Calculated properties

| formula | symmetry | system | functional | remark | result |
|---|---|---|---|---|---|
| TaSi2 | P3112 | Cr substituting for Ta, 1 in 9 | GAM | - | density of states within about 0.4 eV of the Fermi level 0.334 states/eV per atom |
| rhombohedral IrPd3As8 | R-3, no. 148 | As-site Si (Si_As) (next to 1 As and 3 Pd), 1-in-16 replacement | N12 | doubtful: it includes the strain energy of another functional's geometry | substitution energy 0.43 eV |
| monoclinic ZrTiN | C2/m, no. 12 | neutral Zr vacancy (V_Zr), 36-atom host supercell | vdW-DF2 | - | density of states within about 0.4 eV of the Fermi level 0.801 states/eV per atom |
| HfNb2WN4 | P-6m2 | - | DFT-r2SCAN | - | formation energy -1.09 eV/atom |